First-principles data

Calculations on HI* dissociation into H* and I* on Cl-covered Mo(110) (8.9 Cl atoms nm⁻²) (A = 1.12 nm²) with harmonic transition-state theory on RPBE//rev-vdW-DF2 (remark: the layer rearranges into a higher form than its reference, and a lower one may exist; the barrier may be too low, as DFT didn't follow the whole path) yield a log10 of the site-normalized backward rate constant in s⁻¹ at unit coverages, 300 °C of 7.4 and a log10(reaction probability per collision from the gas) at 300 °C, site blocking by the layer ignored of -12.2. Calculations on O2 dissociation (O2* → 2 O*) on Ru(0001) with 5.9 preadsorbed CH3 per nm² (A = 1.02 nm²) with harmonic transition-state theory on RPBE//rev-vdW-DF2 yield a log10 of the site-normalized backward rate constant in s⁻¹ at unit coverages, 300 °C of -14.6.